Calculated properties

formula & system & method & remark & A$_{iso}$(75As) of the atom with the highest spin population, q = +1 [MHz] \\
\hline
Ge on Ga's site with added H near the interface of Al2O3 on cation-terminated In0.5Ga0.5As(001) & distance into In$_{0.5}$Ga$_{0.5}$As from interface 1: 3.6 Å (upper cation-terminated (001) face of In$_{0.5}$Ga$_{0.5}$As, Al$_{2}$O$_{3}$ overlayer) & HSE06 & one site in one model; this method missed its lab check & 181.1 \\
As_In defect near the interface between HfO$_{2}$ and In-terminated InAs(001) & in the InAs slab, 0.9 Å away from its lower cation-terminated (001) boundary with HfO$_{2}$ (interface no. 2), bonded neighbours 2 As and 2 O & HSE06 & one site in one model; this method missed its lab check & 560.6 \\